{"formula": "α-GaPO4", "sg": "P3121", "case": "at 16 GPa", "xc": "LDA", "lattice constant a [Å]": 4.375, "lattice constant c [Å]": 10.52, "density [g/cm³]": 4.705, "mean distance to the nearest neighbour [Å]": 1.570, "shortest distance from O to its first shell of neighbours [Å]": 1.526, "longest distance from O to its first shell of neighbours [Å]": 1.528, "experiment": "GaPO4 (P3121) at ambient pressure: a = 4.92 Å (powder, X-ray diffraction); GaPO4 (α-quartz homeotype, P3121) at ambient pressure: density = 3.57 g/cm³ (single crystal, 298 K)"}